compound, system, method, remark, result
H_i at the Pt(311)/GaN(10-10) interface, areal density 2.02 × 10¹⁴ cm⁻², r²SCAN, a lone dopant may differ; an idealized interface; this method failed its lab check on Si and Ge, "barrier height for electrons (ΦB,n) 1.32 eV; ΦBp 1.04 eV"
a-Sc₀.₉Ba₀.₁O₁.₄₅/4H-SiC, -, r2SCAN with hybrid band edges, a learned potential made the glass; this method failed a lab check: barrier for electrons, electron tunneling barrier 0.836 eV
MoSi₂(101)/La₂Zr₂O₇(110) interface, -, r2SCAN+rVV10 with HSE06 band edges, this method failed a lab check: a barrier's change between two metals on one substrate, n-type Schottky barrier 1.88 eV; p-type Schottky barrier 3.67 eV
GaP(001) with a Ti₃Cu₄ overlayer, -, r2SCAN with HSE06 band edges, this method failed its lab check, n-type Schottky barrier 1.10 eV; p-type Schottky barrier 1.14 eV
Mo3S4 on AlGaAs2(001), -, r2SCAN with HSE06 band edges, this method failed its lab check, n-type Schottky barrier 1.00 eV; p-type Schottky barrier 0.74 eV
InAlP₂(110) with an Au₂Bi overlayer, -, r2SCAN with HSE06 band edges, this method failed its lab check, n-type Schottky barrier 1.37 eV; p-type Schottky barrier 0.86 eV
1L WS₂/Ti₂CCl₂ interface, -, r2SCAN+rVV10 with HSE06 band edges, "this method failed a lab check: a barrier's change between two contacts, against spectra", n-type Schottky barrier 0.926 eV; p-type Schottky barrier 1.141 eV
Ge(001) with a ZrBi overlayer, -, r2SCAN with HSE06 band edges, this method failed its lab check, n-type Schottky barrier 0.28 eV; p-type Schottky barrier 0.37 eV